DFT results

Calculations on Hf$_{2}$GeN(10-10) surface (#194) with r2SCAN yield a surface energy per unit area of 1.5 J/m2.
Calculations on the (321) surface of Mo5SiAs2 (I4/mcm) with r2SCAN yield a surface energy per unit area of 1.5 J/m2.
Calculations on zeta′-Ag$_{2}$Ga(30-32) surface with r2SCAN yield a surface energy per unit area of 0.8 J/m2.
Calculations on ordered Hg$_{0.5}$Cd$_{1.5}$Ta$_{2}$O$_{7}$(10-11) surface (#166) with r2SCAN yield a surface energy per unit area of 1.2 J/m2.
With r2SCAN, we obtain for TiCdAl$_{2}$As$_{4}$(001) surface (#82) (remark: may be polar) a surface energy per unit area of 0.9 J/m2.
Calculations on Nb$_{3}$Ge$_{5}$As(100) surface (#5) with r2SCAN+rVV10 yield a surface energy per unit area of 1.6 J/m2.
Calculations on Nd$_{7}$Sc$_{8}$ThO$_{24}$(011) surface (#6) with r2SCAN yield a surface energy per unit area of 1.2 J/m2.
Calculations on the (110) surface of Mg2RhPt2 (I4/mmm) with PBEsol yield a surface energy per unit area of 1.7 J/m2.
Calculations on Sr$_{4}$PtBO$_{3}$N(111) surface (#129) with r2SCAN+rVV10 yield a surface energy per unit area of 0.8 J/m2.
With r2SCAN, we obtain for Si$_{3}$O$_{3}$N$_{2}$(010) surface (#46) a surface energy per unit area of 2.2 J/m2.
Calculations on the (10-11) surface of Ag16AuTa15O48 (R-3) with r2SCAN (remark: may be polar) yield a surface energy per unit area of 1.1 J/m2.
With r2SCAN, we obtain for Ba$_{2}$Pt$_{2}$ZnIn(001) surface (#115) a surface energy per unit area of 0.3 J/m2.
Calculations on the (210) surface of InAlN2 (Pna21) with r2SCAN yield a surface energy per unit area of 1.9 J/m2.
Calculations on NaTlCu$_{12}$Al$_{16}$Th$_{2}$O$_{48}$(100) surface (#65) with r2SCAN (remark: may be polar) yield a surface energy per unit area of 1.7 J/m2.
With r2SCAN+rVV10, we obtain for LiPtSc$_{6}$I$_{12}$(31-42) surface (#148) (remark: may be polar) a surface energy per unit area of 0.3 J/m2.
With r2SCAN, we obtain for the (121) surface of ScFeCo (Imma) a surface energy per unit area of 2.1 J/m2.
Calculations on the (211) surface of ScAg3Hg4 (Im-3m) with r2SCAN yield a surface energy per unit area of 0.6 J/m2.
With r2SCAN+rVV10, we obtain for Sr$_{2}$PaN$_{3}$(131) surface (#12) a surface energy per unit area of 0.9 J/m2.
With r2SCAN, we obtain for Ga$_{2}$ZrSe$_{4}$(0001) surface (#194) a surface energy per unit area of 0.0 J/m2.
With r2SCAN, we obtain for GaSiAsO$_{6}$(11-20) surface (#149) a surface energy per unit area of 1.4 J/m2.
With r2SCAN, we obtain for the (112) surface of SrLa3Cr2Ru2O12 (P1) a surface energy per unit area of 1.4 J/m2.
Calculations on the (110) surface of SrTm2O4 (Cmcm) with r2SCAN yield a surface energy per unit area of 1.3 J/m2.
Calculations on Sr$_{2}$Pd$_{2}$In(100) surface (#15) with r2SCAN+rVV10 yield a surface energy per unit area of 0.9 J/m2.
Calculations on Tm$_{3}$Sc$_{2}$Ru$_{2}$(100) surface (#15) with r2SCAN yield a surface energy per unit area of 1.3 J/m2.
With r2SCAN, we obtain for TaMnAl(111) surface (#63) a surface energy per unit area of 2.5 J/m2.
With r2SCAN, we obtain for Pd$_{2}$AlSi(001) surface (#4) a surface energy per unit area of 1.2 J/m2.
Calculations on delta′-Ti$_{2}$N(001) surface with PBEsol yield a surface energy per unit area of 2.2 J/m2.
Calculations on W$_{3}$NiGa$_{2}$C(111) surface (#227) (no spin) with r2SCAN yield a surface energy per unit area of 2.2 J/m2.
Calculations on the (331) surface of NaYPd6B (F-43m) with r2SCAN yield a surface energy per unit area of 1.6 J/m2.
Calculations on NaMgSF(010) surface (#62) with r2SCAN yield a surface energy per unit area of 0.4 J/m2.
With r2SCAN+rVV10, we obtain for TlScTe$_{2}$(0001) surface (#166) (remark: may be polar) a surface energy per unit area of 0.7 J/m2.
With r2SCAN, we obtain for the (10-1) surface of LiCaLaWO6 (P21) (remark: perhaps lowered by a distortion) a surface energy per unit area of 1.0 J/m2.